Task: estimate the r²SCAN result for a neutral H interstitial in Nb14WZn (space group P4/mmm) (32-atom cell, from the pure elements).
Answer: formation energy E<sub>f</sub> -0.4 eV